First-principles data

We ran DFT-HSE06 on a dangling bond of Si3≡Si• type near the Si(001)/SiO2 interface (model 3) (depth in Si = 0.9 Å, relative to interface 2) (remark: one site in one model; one charge is only metastable; this method failed its lab check) and found that its transition level above valence band of Si (+1/0) is -0.12 eV.